Compound, Symmetry, Functional, Calculated energy gap [eV]
AgCu3Ni2Sn2, C2/m, PBEsol, 0.00